Calculated properties

Formula  Case  Functional  Remark  Total electron-impact ionization cross section at 100 eV [Å²]  Total electron-impact ionization cross section at 200 eV [Å²]  Total electron-impact ionization cross section at 500 eV [Å²]  Total electron-impact ionization cross section at 1000 eV [Å²]
gaseous SnH2Cl2  name: dichlorodihydridotin  binary-encounter-Bethe (BEB) theory on G0W0 levels//ωB97X-D3(BJ)  not checked against measurements  10.7  8.07  4.52  2.68
gaseous NiO2  name: nickel dioxide  binary-encounter-Bethe (BEB) theory on G0W0 levels//ωB97X-D3(BJ)  not checked against measurements; a ground state's spin is unsure  6.61  6.11  4.19  2.73
gaseous Ga(GeH3)Cl2  name: dichloro(germyl)gallium  binary-encounter-Bethe (BEB) theory on G0W0 levels//ωB97X-D3(BJ)  not checked against measurements  13.5  10.5  6.23  3.83
gaseous CoOCl2  name: dichlorooxocobalt  binary-encounter-Bethe (BEB) theory on G0W0 levels//ωB97X-D3(BJ)  not checked against measurements  10.7  9.10  5.74  3.60
gaseous [TaCl5]2  name: tantalum pentachloride dimer  binary-encounter-Bethe (BEB) theory on G0W0 levels//ωB97X-D3(BJ)  not checked against measurements  40.4  31.2  17.9  10.7
gaseous HfF4(thf)  name: tetrafluoro(tetrahydrofuran)hafnium  binary-encounter-Bethe (BEB) theory on G0W0 levels//ωB97X-D3(BJ)  not checked against measurements  19.8  17.2  10.8  6.75
gaseous SnF(NH2)3  name: triamidofluorotin  binary-encounter-Bethe (BEB) theory on G0W0 levels//ωB97X-D3(BJ)  not checked against measurements  12.6  10.3  6.23  3.81
gaseous GeCl3(OSiH3)  name: trichloro(siloxy)germane  binary-encounter-Bethe (BEB) theory on G0W0 levels//ωB97X-D3(BJ)  not checked against measurements  17.4  13.5  7.78  4.67
gaseous SiH3(NCO)  name: (isocyanato)silane  binary-encounter-Bethe (BEB) theory on G0W0 levels//ωB97X-D3(BJ)  not checked against measurements  8.50  6.88  4.10  2.50
gaseous OCH3  name: methoxy radical  binary-encounter-Bethe (BEB) theory on G0W0 levels//ωB97X-D3(BJ)  not checked against measurements  4.56  3.81  2.32  1.43
gaseous AlH2(NH2)  name: amidodihydridoaluminium  binary-encounter-Bethe (BEB) theory on G0W0 levels//ωB97X-D3(BJ)  not checked against measurements  6.38  4.86  2.76  1.65